Computed values

Formula & Case & Functional & Remark & Result \\
\hline
surface reaction SiF$_2$* → SiF* + F* on the Ni-terminated δ-Ni$_2$Si(100) surface (axes b < a < c) & - & r²SCAN+rVV10//rev-vdW-DF2 & not checked against measurements & reaction energy with each species adsorbed separately 0.72 eV \\
the reaction CH3CHC(O)CHC* → CH2CHC(O)CHC* + H* on Ru(0001) & - & r²SCAN+rVV10//rev-vdW-DF2 & not checked against measurements & reaction energy with each species adsorbed separately -0.54 eV \\
the reaction SiHCl2* → SiCl2* + H* on Co/Si-terminated CoSi(100) & - & r²SCAN+rVV10//rev-vdW-DF2 & not checked against measurements; the slab's lower magnetic state isn't used & reaction energy with each species adsorbed separately 0.32 eV \\
CHNH$_2$* fragmentation step giving NH$_2$* + CH* on an W(110) slab & - & r²SCAN+rVV10//rev-vdW-DF2 & not checked against measurements & reaction energy with each species adsorbed separately -1.70 eV \\
hydroxylated bixbyite In2O3(111), with 3.4 bridging OH per nm² & reaction OH* + MeSO3H → O3SMe* + H2O (surface group's replacement), 1.78 nm² cell & rev-vdW-DF2//r²SCAN+rVV10 & not checked against measurements & energy of reaction from isolated reactants to isolated products, at the best site identified -1.45 eV \\
the reaction MoCl5* + B* → MoCl4* + BCl* on Mo(321) & - & RPBE//rev-vdW-DF2 & this method puts whole depositions too far uphill & reaction energy with each species adsorbed separately -0.48 eV \\
reaction acac* → CH3C(CH)O* + CH3CO* on Si-terminated CoSi2(111) & acac: acetylacetonate & r²SCAN+rVV10//rev-vdW-DF2 & not checked against measurements & reaction energy with each species adsorbed separately -0.67 eV \\
PF_ads → F_ads + P_ads on Mo$_3$Si(110), Si-terminated & - & optB88-vdW//rev-vdW-DF2 & not checked against measurements & reaction energy with each species adsorbed separately -1.27 eV \\
BO_ads → B_ads + O_ads on RuAl(100), Al-terminated & - & r²SCAN+rVV10//rev-vdW-DF2 & not checked against measurements & reaction energy with each species adsorbed separately 1.86 eV \\
dissociation of adsorbed CH$_3$C(CH$_2$)OH into adsorbed CH$_3$C(CH)OH and adsorbed H on the Ru/Si-terminated (110) surface of CsCl-type RuSi & - & optB88-vdW//rev-vdW-DF2 & not checked against measurements & reaction energy with each species adsorbed separately 0.48 eV \\
H-covered Si(001)-2×1, with one Sn atom in the nearest like top site that isn't bonded to the site & reaction H* + H* → H2(g) (recombinative desorption) at the two atoms of one dimer (Si-H and Si-H), 2.36 nm² slab cell & HSE06-D3(BJ)//r²SCAN+rVV10 & not checked against measurements & energy of reaction to the separated products 2.19 eV; reaction energy to the adsorbed products, before desorption 2.11 eV; desorption energy of the gaseous product 0.08 eV \\
otherwise clean Si(001)-2×1 with one Sb atom in the nearest top site of the same kind that isn't bonded to the site & reaction H* + H* → H2(g) (recombinative desorption) at the two atoms of one dimer (Si-H and Si-H), 2.36 nm² slab cell & r²SCAN+rVV10 & not checked against measurements & energy of reaction to the separated products 2.13 eV; reaction energy to the adsorbed products, before desorption 2.09 eV; desorption energy of the gaseous product 0.04 eV \\